Task: estimate the RPBE on rescaled rev-vdW-DF2 geometries result for N at a subsurface interstitial site of the Ni/Si-terminated NiSi(111) surface (axes b < a < c, the most weakly bound atom of an adsorbed layer of 10.4 N atoms/nm² (8 per cell), with the others left on the surface, most stable site 2.15 to 4.3 Å deep) (remark: the same calculation in rev-vdW-DF2 missed its lab check on pure metals).
Answer: energy relative to adsorbed N 1.58 eV

Task: estimate the RPBE on rescaled rev-vdW-DF2 geometries result for N at a subsurface interstitial site of Pt(111) (weakest-bound of 2 N_ads per cell (4.2 nm⁻²) taken to its lowest-energy site with depth between 2.15 and 4.3 Å, the rest remaining N_ads) (remark: the same calculation in rev-vdW-DF2 missed its lab check on pure metals; reference state: metastable, as a structure with two adatoms bonded lies lower).
Answer: energy relative to adsorbed N 1.11 eV